DFT results

ScAlCO in No. 186; r2SCAN; powder SHG coefficient 17.0 pm/V; max. d_SHG (all polarizations parallel) 28.8 pm/V; Miller's delta 0.078 pm/V
SrAuO2 in No. 12; r2SCAN; max. polar LO freq. 643 1/cm
AgBiZnO4 in No. 74, electrons; r2SCAN + spin-orbit coupling (remark: The undoped crystal's own electrons and holes change the coefficient by 10 μV/K or more up to 10²⁰ per cm³ at 300 K, up to 10²⁰ at 600 K and up to 10²⁰ at 900 K, and the second set's often at heavier doping and lower temperature too. Those values hang on the overlap, and on giving electrons and holes the same relaxation time. r2SCAN can close a real gap. HSE06 gives these bands a gap of 0.37 eV); Seebeck coefficient at 900 K and a carrier concentration of 1e+18 cm⁻³ -69 uV/K; Seebeck coefficient at 900 K and a carrier concentration of 1e+19 cm⁻³ -70 uV/K; Seebeck coefficient at 900 K and a carrier concentration of 1e+20 cm⁻³ -71 uV/K; Seebeck coefficient at 900 K and a carrier concentration of 1e+21 cm⁻³ -51 uV/K
low-temperature monoclinic bismuth orthophosphate; r2SCAN; 1D u_rms(Bi) at 298 K 0.091 angstrom; 1D u_rms(P) at 298 K 0.070 angstrom; 1D u_rms(O) at 298 K 0.096 angstrom
BiTeSe3 in P21/m, holes; HSE06 + spin-orbit coupling; Seebeck coefficient at 300 K and a carrier concentration of 1e+18 cm⁻³ -1 uV/K; Seebeck coefficient at 300 K and a carrier concentration of 1e+19 cm⁻³ -1 uV/K; Seebeck coefficient at 300 K and a carrier concentration of 1e+20 cm⁻³ 0 uV/K; Seebeck coefficient at 300 K and a carrier concentration of 1e+21 cm⁻³ 4 uV/K
TiTe4 in No. 124; r2SCAN; T_c using a Morel–Anderson pseudopotential μ* of 0.10 0.00 K; T_c using a Morel–Anderson pseudopotential μ* of 0.16 0.00 K
Mo5B2P in I4/mcm; r2SCAN; vibrational Helmholtz energy A_vib at 50 K 53 meV atom⁻¹; vibrational Helmholtz energy A_vib at 100 K 51 meV atom⁻¹; vibrational Helmholtz energy A_vib at 200 K 40 meV atom⁻¹; vibrational Helmholtz energy A_vib at 298 K 20 meV atom⁻¹; vibrational Helmholtz energy A_vib at 600 K -81 meV atom⁻¹; vibrational Helmholtz energy A_vib at 1000 K -271 meV atom⁻¹
ZrP2O6F2 in No. 164, holes; r2SCAN + spin-orbit coupling; Seebeck coefficient at 900 K and a carrier concentration of 1e+18 cm⁻³ 752 uV/K; Seebeck coefficient at 900 K and a carrier concentration of 1e+19 cm⁻³ 554 uV/K; Seebeck coefficient at 900 K and a carrier concentration of 1e+20 cm⁻³ 356 uV/K; Seebeck coefficient at 900 K and a carrier concentration of 1e+21 cm⁻³ 160 uV/K